Computed values

rVV10 run on Br2 Se1 Si1 in C2/m, No. 12 finished: formation energy = -0.25 eV per atom